Simulation summary

* L12 Pt3Pb (Pm-3m): r²SCAN ε_2 at 0.5 eV excluding the intraband (Drude) term 10, ε_2 at 0.75 eV excluding the intraband (Drude) term 14, ε_2 at 1 eV excluding the intraband (Drude) term 22, ε_2 at 1.25 eV excluding the intraband (Drude) term 30, ε_2 at 1.5 eV excluding the intraband (Drude) term 25, ε_2 at 2 eV excluding the intraband (Drude) term 38
* La2Rh3CuAs4 (P-4m2): r²SCAN Cu quadrupolar coupling magnitude 2.87 MHz, Cu NQR frequency ν_NQR (highest line) 1.44 MHz
* RbLa2AgS4 (Cmcm): r²SCAN+rVV10 lanthanum electric field gradient (V_zz) 3.49 ×10²¹ V/m², lanthanum electric field gradient (EFG) asymmetry parameter 0.10, La quadrupolar coupling magnitude 17.4 MHz, La NQR frequency ν_NQR (highest line) 3.72 MHz
* Y3Te2Se (I4/mmm): r²SCAN+rVV10 occupied Se 4p band center relative to the Fermi level -5.33 eV
* Bi2ZnO4 (C2/m): r²SCAN Pugh's ratio B/G 2.04, longitudinal sound velocity 3.40 km/s, transverse elastic wave velocity v_t 1.85 km/s, average acoustic velocity 2.07 km/s, characteristic Debye temperature Θ 249 K, minimum phonon thermal conductivity 0.65 W/m·K
* Fr2OsF6 (P-3m1): r²SCAN ΔE to next VB (same spin) 0.60 eV
* NbCr2P (Cmcm): r²SCAN average interband ε₂ between 800 and 2500 nm 48
* La3Ag3Zn8 (Immm): r²SCAN ε_2 at 3 eV excluding the intraband (Drude) term 8.3, ε_2 at 5 eV excluding the intraband (Drude) term 6.4